Computed values

Formula & Symmetry & Case & Theory & Result \\
\hline
hexagonal Co$_{3}$Ti$_{3}$Ge$_{2}$Si & P-6 & at 8 GPa & PET-OMAD-S (machine-learned potential) & cell volume per atom 12 Å³/atom \\
trigonal AlSn$_{5}$Li$_{6}$ & P3m1 & - & PET-MAD-S 1.6 (machine-learned potential) & ΔE$_{f}$ -0.2 eV/atom \\